Crystal, Case, Method, Result
AlN, "complex of a hafnium-on-aluminum substitution and a missing nitrogen atom, charge -1, spin 1/2, about C1 symmetry, nucleus: Al with 3 N at 1.93 to 1.96 Å, 2.84 Å from the atom with the most spin", DD-PBE0 on HSE06 geometries, ²⁷Al quadrupolar coupling constant -5.85 MHz; net spin within the atom's Voronoi cell 0.144 electrons
corundum (Al2O3), "lithium-on-aluminum substitution, charge -1, spin 1/2, about C1 symmetry, nucleus: Al with 6 O at 1.86 to 2.01 Å, 2.01 Å from the atom with the most spin", HSE06 hybrid DFT, ²⁷Al quadrupolar coupling constant 4.13 MHz; asymmetry of the EFG tensor 0.59; net spin within the atom's Voronoi cell -0.006 electrons; atomic s spin population ρs (PAW sphere) -0.001 electrons; atomic p spin population ρp (PAW sphere) -0.003 electrons; integrated d spin density inside the atomic PAW sphere -0.002 electrons